Computed values

Task: estimate the DD-PBE0 on HSE06 geometries result for B on C's site next to interstitial F in 4H-SiC (P63mc) (4H polytype, charge -1, spin 1/2, on the quasi-cubic site of C, about Cs symmetry, nucleus: C with 4 Si at 1.86 to 1.93 Å, 4.49 Å from the atom with the most spin) (remark: this charge is never the stable one).
Answer: ¹³C isotropic hyperfine parameter a_iso 4.05 MHz, axial component b of the carbon-13 hyperfine tensor (A∥ = a + 2b) 1.86 MHz and atomic spin population (Voronoi partitioning) 0.015 electrons

Task: estimate the PBEsol on HSE06 geometries result for Be on C's site next to interstitial H in C (Fd-3m) (charge 0, spin 1/2, about Cs symmetry, nucleus: C with 4 C at 1.53 to 1.55 Å, 2.42 Å from the atom with the most spin, mean of 2 alike) (remark: probably depends on the cell's size).
Answer: ¹³C isotropic hyperfine parameter a_iso 8.84 MHz, axial component b of the carbon-13 hyperfine tensor (A∥ = a + 2b) 3.91 MHz and atomic spin population (Voronoi partitioning) 0.027 electrons